compound	space group	functional	line resistivity at 8 nm linewidth and 300 K (square cross-section, r2SCAN) [μΩ·cm]
CaMgNiAl3	Cmcm	DFT (r2SCAN)	16.4
Li2MgHg	Fm-3m	DFT (r2SCAN)	20.3
LiPtH	P-6m2	DFT (r2SCAN)	8.6
CaRhHgH	P-6m2	DFT (r2SCAN)	18.6
YCoIn5	P4/mmm	DFT (r2SCAN)	27.0
SrCu	Cmcm	DFT (r2SCAN)	17.8
Ti2ZnC	R-3m	DFT (r2SCAN)	41.1
SrMg4Sb	Cmcm	DFT (r2SCAN)	23.9
LiNi2Al	Fm-3m	DFT (r2SCAN)	17.2
SrNiSb	P-6m2	DFT (r2SCAN)	23.9
Lu2PS	R-3m	DFT (r2SCAN)	32.3
K5Li5Sb2	P3m1	DFT (r2SCAN)	31.3
ScAlB4	P6/mmm	DFT (r2SCAN)	13.8
TaBeB	P63/mmc	DFT (r2SCAN)	48.1
YNi2Si2	I4/mmm	DFT (r2SCAN)	19.4
CsIr2In9	P6/mmm	DFT (r2SCAN)	27.9